Computed values

Calculations on AgAu₅In₄Sb₄ (P1̄) (under 1.5 GPa pressure) with DFT (r2SCAN) yield a mean atomic volume of 23.7 A^3/atom. Experimentally, unstrained MnCo2Si (L21, Fm-3m) has an ordered moment of 3.6 μB (for Mn). With DFT (PBEsol), we obtain for Heusler MnCo₂Si (ε_biax = +2% in the (111) plane) a density of states within about 0.2 eV of the Fermi energy of 0.309 states/eV per atom, a mean Fermi speed of 5.095 10⁵ m/s, a spin polarisation near the Fermi level of 98.74 %, a maximum site-projected spin moment of 2.967 Bohr magnetons, an E_strained − E_unstrained of 13.03 meV/atom and an average in-plane stress (tensile positive) of 9.442 GPa. Calculations on Ti3Si4C7 (R3m) (at 4.5 GPa) with rSCAN yield a calculated electronic band gap of 1.06 eV. Calculations on Zr₂Si (P6₃/mmc) with DFT (r2SCAN) yield a density of states within about 0.2 eV of the Fermi energy of 0.316 states/eV per atom and a total-energy difference E − E_I4/mcm of 198.8 meV/atom. Calculations on NdAuAl (P6̄2m) (in the NdCuAl lattice) with v2-sregTM (remark: doubtful) yield a density of states within about 0.2 eV of the Fermi energy of 0.772 states/eV per atom. Calculations on orthopyroxene MgGeO₃ (ε_biax = -1.5% in the (001) plane) with PET-OMAD-S (machine-learned potential) yield an E_strained − E_unstrained of 3.294 meV/atom and an average in-plane stress (tensile positive) of -3.140 GPa. Calculations on MgPb₃Sn₂Te₆ (P3m1) with DFT (PBEsol) yield a softest optical mode frequency at q = 0 (negative if unstable) of 30.08 1/cm. With DFT (PBEsol), we obtain for Sr₂BiSbO₆ (R3̄) (under 4 GPa pressure) a calculated electronic band gap of 2.29 eV.